DFT results

Compound & Symmetry & Functional & Remark & E$_{form}$ [eV/atom] \\
\hline
tetragonal PbMg$_{4}$P$_{2}$Sb$_{2}$ & #123 & GGA-PBEsol & - & -0.2 \\
orthorhombic Ti$_{2}$TaSi$_{6}$ & #21 & r²SCAN & - & -0.5 \\
trigonal As$_{2}$AlNP$_{2}$ & #156 & MACE-MPA-0 (machine-learned potential) & doubtful: it relaxed to a cell whose proportions differ from the given one's by over 8% & 0.2 \\
orthorhombic GeTiO$_{4}$ & #65 & GGA-PBE & - & -2.3 \\
ScBiAl2O6 & P-3m1 & MACE-MPA-0 (machine-learned potential) & - & -2.7 \\
monoclinic AlGa$_{3}$As$_{3}$Sb & #8 & GGA-PBEsol & - & -0.3 \\
tetragonal AlScO$_{3}$ & #140 & DFT-LDA & - & -3.5 \\
monoclinic TaSi$_{5}$C$_{3}$Ge$_{3}$ & #8 & LAK & doubtful: it includes the strain energy of another functional's geometry & 0.3 \\